First-principles data

Compound  Space group  Theory  Fermi-level band narrowing in r2SCAN-based single-shot GW [%]  G0W0 occupied bandwidth (r2SCAN starting point) [eV]  Quasiparticle residue ZF at the Fermi surface in G₀W₀ starting from r2SCAN
GeNb5Se8  No. 12  G0W0 from r²SCAN  1  6.83  0.676